We ran GGA-PBEsol on monoclinic Ca2 O6 Ru1 Sc1 in C2/m, no. 12 and found that its E_f is -2.58 eV per atom.
We ran r²SCAN on cubic Cl6 K2 Na1 U1 in Fm3̄m, no. 225 (remark: doubtful: it includes the strain energy of another functional's geometry) and found that its E_f is -2.17 eV per atom.
We ran PET-OMAD-S (machine-learned potential) on tetragonal Br5 Cl1 Rb2 Zr1 in I4mm, no. 107 and found that its E_f is -1.80 eV per atom.
We ran PET-OMat-S (machine-learned potential) on Li8Ag in I4/mmm and found that its E_f is -0.07 eV per atom.
We ran GGA-PBE on V3FeCP2 in P-62m and found that its E_f is -0.61 eV per atom.
We ran r2SCAN+rVV10 on FeRh2Zn in P4/mmm and found that its E_f is -0.38 eV per atom.
We ran MACE-MPA-0 (machine-learned potential) on KCd2Zn2As3 in R-3m and found that its E_f is -0.26 eV per atom.
When orthorhombic As1 Co1 O4 in Pnc2, no. 30 is calculated with mBEEF (remark: doubtful: it includes the strain energy of another functional's geometry), the E_f is -1.36 eV per atom.
We ran PET-OMat-S (machine-learned potential) on tetragonal Fe1 Tl2 in I4₁/amd, no. 141 and found that its E_f is 0.54 eV per atom.
We ran GGA-PBEsol on rhombohedral In1 Lu1 Se2 in R3m, no. 160 and found that its E_f is -1.21 eV per atom.
When orthorhombic In5 La4 O13 in Pbam, no. 55 is calculated with r²SCAN, the E_f is -2.59 eV per atom.
We ran r²SCAN on tetragonal Ag2 Be1 Se4 Sn1 in I4̄2m, no. 121 and found that its E_f is -0.41 eV per atom.